monoclinic hafnium oxide (P21/c, No. 14), complex of Hf-site Ti and Hf-site Al (TiHf–AlHf), charge 0, spin 1/2, about C1 symmetry, nucleus: O with 3 Hf at 2.02 to 2.16 Å, 2.97 Å from the atom with the most spin by PBEsol on HSE06 geometries (remark: a lower, rearranged state exists) => a_iso(¹⁷O) -1.94 MHz, electron–nuclear dipolar coupling constant T for ¹⁷O (A∥ = A_iso + 2T) -5.63 MHz, ¹⁷O NQCC -0.83 MHz, atomic spin population (Voronoi partitioning) 0.035 electrons